| Crystal | System | Functional | Distance from the Si atom to its nearest neighbour, Zn (charge +1) [Å] | Distance from the Si atom to its nearest neighbour, Se (charge 0) [Å] | Distance from the Si atom to its nearest neighbour, Zn (charge -1) [Å] |
|---|---|---|---|---|---|
| cubic zinc selenide | interstitial silicon atom | r2SCAN | 2.36 | 2.17 | 2.25 |